Computed values

| crystal | case | theory | remark | result |
|---|---|---|---|---|
| HCOOH/Ir(211) with 1.6 EtCp nm⁻² preadsorbed | 1.82 nm² cell | r2SCAN+rVV10//rev-vdW-DF2 | the same calculation in rev-vdW-DF2 missed its lab check on clean surfaces | energy of adsorption (negative = exothermic) -1.31 eV |
| 2H-WS2 (P63/mmc) with Te on 6.25% of the S sites (2.3×10²¹ cm⁻³) | bulk layered crystal, periodic array of neutral dopants, at the undoped r2SCAN+rVV10 lattice, no spin-orbit coupling | r2SCAN on r2SCAN+rVV10 geometries | not checked against measurements | energy shift on doping of the lowest component of the split conduction band minimum -0.117 eV; spectral weight of the lowest sublevel of the split CBM 48 %; shift with doping of the next-to-lowest level of the split conduction band minimum (CBM) -0.027 eV; spectral weight of the second-lowest level of the split conduction band edge 31 %; 3rd-lowest CBM sublevel shift (doped minus undoped) 0.026 eV; third-lowest split CB-edge level spectral weight 17 % |
| H₂O on the (321) surface of molybdenum precovered with 1.2 C₆H₆ species per nm² | 1.67 nm² cell | rev-vdW-DF2 | - | sum of net atomic Bader charges over the adsorbate -0.07 e; work function change upon adsorption, ΔΦ -0.01 eV; highest adsorbate normal-mode frequency (harmonic approximation) 3524 1/cm |
| bulk AlAs (F-43m) in which 3.12% of the aluminum sites are occupied by silicon (impurity density 6.8×10²⁰ cm⁻³) | periodic array of neutral dopants, at the undoped r2SCAN lattice, no spin-orbit coupling | HSE06 on r2SCAN geometries | not checked against measurements | doping-induced valence band edge shift (aligned at the host cores) -0.027 eV; spectral weight PKm(k) of the valence band edge state 99 %; Si-projected weight of the valence-band edge 0.4 %; ΔEC on doping (host-core aligned) -0.060 eV; unfolded weight at the conduction band edge Ec 98 %; Si-projected weight of the conduction-band edge 3.9 % |